Calculated properties

At the GGA-PBEsol level, YAlCu2O2Se2 (P4mm) (on the lattice of YScCu2O2Se2) shows an electronic DOS in a window of about ±0.2 eV centered on the Fermi energy of 0.083 states/eV per atom.
According to revTPSS, Mn6FeGaO2 (Fm-3m, #225) has an electronic DOS in a window of about ±0.2 eV centered on the Fermi energy of 0.503 states/eV per atom, a spin polarization P close to the Fermi level of 13.03 % and a largest local magnetic moment (spin contribution) of 3.177 μ_B.
According to HSE, HfRh4In2Si (P4/mmm) (+2% biaxial strain in the (001) plane) has an electronic DOS in a window of about ±0.2 eV centered on the Fermi energy of 0.417 states/eV per atom and a half-trace of the in-plane stress tensor (compression negative) of 4.736 GPa.
At the GGA-PBEsol level, NiCuAl4 (P3m1, #156) (biaxially strained by -3% in the (10-10) plane) shows an electronic DOS in a window of about ±0.2 eV centered on the Fermi energy of 0.339 states/eV per atom and a half-trace of the in-plane stress tensor (compression negative) of -6.590 GPa.
According to GGA-PBEsol, TaNb4Mo5 (P4/mmm) (remark: doubtful) has an electronic DOS in a window of about ±0.2 eV centered on the Fermi energy of 0.650 states/eV per atom.
According to GGA-PBEsol, SrRhHgGa2 (P4/mmm) (on the lattice of SrCoHgGa2) has an electronic DOS in a window of about ±0.2 eV centered on the Fermi energy of 0.484 states/eV per atom.
At the HSE level, Ti2MoGe6 (C222, #21) (biaxially strained by +1% in the (001) plane, cell otherwise fixed) shows an electronic DOS in a window of about ±0.2 eV centered on the Fermi energy of 0.242 states/eV per atom, a strain energy Es of 3.246 meV per atom and a half-trace of the in-plane stress tensor (compression negative) of 3.313 GPa.
According to r²SCAN, LuCuSb2 (P4/nmm) has an electronic DOS in a window of about ±0.2 eV centered on the Fermi energy of 0.298 states/eV per atom.
At the r²SCAN level, CuPtPd4Au2 (I4/mmm) shows an electronic DOS in a window of about ±0.2 eV centered on the Fermi energy of 0.909 states/eV per atom.
At the GGA-PBEsol level, TaPt4Al5 (P4/mmm, #123) (fixed TaNi4Al5 cell) shows an electronic DOS in a window of about ±0.2 eV centered on the Fermi energy of 0.303 states/eV per atom.
At the AM05 level, MgPd3Cu2 (P-3m1, #164) shows an electronic DOS in a window of about ±0.2 eV centered on the Fermi energy of 0.221 states/eV per atom.
At the GGA-PBEsol level, TiTaRe3 (Fmm2, #42) (biaxially strained by -3.6% in the (001) plane, cell otherwise fixed) shows an electronic DOS in a window of about ±0.2 eV centered on the Fermi energy of 0.580 states/eV per atom, a strain energy Es of 91.65 meV per atom and a half-trace of the in-plane stress tensor (compression negative) of -29.24 GPa.